Simulation summary

At the DFT-HSE06 level, KScSeTe (#160) shows a ΔHf of -1.63 eV/atom.
According to GW (G₀W₀@r2SCAN), ordered Cd0.75Zn0.25S (#166) has a strong-absorption onset (α = 10 μm⁻¹) of 3.348 eV, an optical reflectivity at a wavelength of 589 nm of 24.18 %, a refractive index n (λ = 589 nm) of 2.935, a k (589 nm) of 0.008, a refractive index n (λ = 193 nm) of 1.669 and a k (193 nm) of 2.118.
According to vdW-DF3-opt2, V4HfSiN2 (#187) has an electronic density of states near the Fermi level (within about 0.2 eV) of 0.870 states/eV per atom.
According to DFT-PBEsol, Sc3Zn4Si4 (#71) has an atomic volume of 15.9 Å³/atom.
At the HSEsol level, Cd2Ru3O8 (#12) (remark: doubtful) shows a calculated band gap of 0.59 eV.
At the MACE-MPA-0 (machine-learned potential) level, Ba4PBiO (I4mm) shows a ΔHf of -1.46 eV/atom.
According to mBEEF, VRuCoNi (#47) (remark: doubtful: it includes the strain energy of another functional's geometry) has a ΔHf of -0.23 eV/atom.
According to DFT-r2SCAN, Ni2CuSn4 (#166) (under biaxial strain of +2% in the (0001) plane) has an electronic density of states near the Fermi level (within about 0.2 eV) of 0.332 states/eV per atom, a strain energy per atom of 7.691 meV per atom and an average in-plane stress (tensile positive) of 3.407 GPa.
According to DFT-PBEsol, Re4Fe2CoNi3 (#99) has an electronic density of states near the Fermi level (within about 0.2 eV) of 1.057 states/eV per atom, a spin polarisation in the vicinity of the Fermi level of -6.25 % and a maximum spin magnetic moment on a single atom of 1.995 μ_B.
At the DFT-PBEsol level, UNi4Al (#216) shows an electronic density of states near the Fermi level (within about 0.2 eV) of 1.479 states/eV per atom.
At the SevenNet-l3i5 (machine-learned potential) level, BaAu2Ge (#194) shows an atomic volume of 26.6 Å³/atom.
According to SOGGA11, CH4N2Se (#129) (at a pressure of 2 GPa) has a CBM effective mass of 1.03 m_e.